Calculated properties

Y<sub>2</sub>MnAlC (No. 123) by r²SCAN -> real permittivity ε′ at 633 nm 6.0, imaginary part of the dielectric constant at a wavelength of 633 nm 19
ScCdSn (No. 65) by r²SCAN -> real permittivity ε′ at 633 nm -4.7, imaginary part of the dielectric constant at a wavelength of 633 nm 26
GdYbAg2 (Fm-3m) by r²SCAN -> real permittivity ε′ at 633 nm -5.8, imaginary part of the dielectric constant at a wavelength of 633 nm 6.4
CuIn<sub>2</sub>Se<sub>4</sub> (No. 12) by r2SCAN+rVV10 -> real permittivity ε′ at 633 nm 7.3, imaginary part of the dielectric constant at a wavelength of 633 nm 4.1
Fe<sub>2</sub>Ni<sub>5</sub>Cu (No. 139) by r²SCAN -> real permittivity ε′ at 633 nm -8.4, imaginary part of the dielectric constant at a wavelength of 633 nm 28
LiYbGaF6 (P-31c) by r²SCAN -> real permittivity ε′ at 633 nm 1.8, imaginary part of the dielectric constant at a wavelength of 633 nm 0.12
Hf<sub>6</sub>TiSb<sub>2</sub> (No. 189) by r²SCAN -> real permittivity ε′ at 633 nm 4.7, imaginary part of the dielectric constant at a wavelength of 633 nm 27
Mg<sub>8</sub>Cu<sub>2</sub>In (No. 12) by r²SCAN -> real permittivity ε′ at 633 nm -27, imaginary part of the dielectric constant at a wavelength of 633 nm 15